Formula & Space group & Case & Functional & Remark & Result \\
\hline
ordered In3Ga6As1.5Sb6.5Bi & #143 & dopants on mutually distant sites & PBEsol+D3(BJ) & - & calculated occupied-unoccupied gap 0.000 eV \\
Cs2ZnSnTeSe3 & #8 & - & WC & - & calculated band-gap energy 1.46 eV \\
BaIrO3 (barium iridium oxide) & #15 & Sc dopant on a Ba site (10-fold site), substituted fraction x = 1/6 & DFT-PBEsol & - & density of states within about 0.4 eV of the Fermi energy 0.563 states/eV per atom \\
UNiSb2 (uranium nickel antimonide) & #129 & (100) facet, 8.6 Å slab & PBEsol+SOC & doubtful: the cells may be in different spin or electronic states, so their differences needn't come from the stated change & surface energy σ 1.21 J/m2 \\
In3P2As & #5 & (100) facet, 12.6 Å slab & DFT-r2SCAN & - & surface energy σ 0.67 J/m2 \\
ordered HfS1.5Se0.5 & #6 & atomically thin sheet, 2L & DFT (LDA) & - & calculated band-gap energy 0.79 eV \\
TiNbPdZn intermetallic & #99 & (110) facet, 4.0 Å slab & HISS+SOC & doubtful & density of states within about 0.2 eV of the Fermi energy 0.633 states/eV per atom \\
Zr4AlN2 & Cmcm & - & WC & - & density of states within about 0.4 eV of the Fermi energy 0.420 states/eV per atom \\
CaYPt2 intermetallic & #38 & - & DFT-PBEsol & - & formation energy -1.01 eV atom⁻¹ \\
In2Ga4As3Sb3 & #157 & Al dopant on an In site, substituted fraction x = 1/6 & GAM & doubtful: it includes the strain energy of another functional's geometry & substitutional energy 0.85 eV \\
Mg2Pd4AuBi intermetallic & #166 & (11-20) facet, 9.1 Å slab & HSE12s & - & density of states within about 0.2 eV of the Fermi energy 0.314 states/eV per atom \\
Ga6P3As2Sb & #6 & - & DFT-r2SCAN & - & calculated largest eigenvalue gap in the neighborhood of the Fermi level 0.816 eV; calculated occupied-unoccupied gap 0.816 eV \\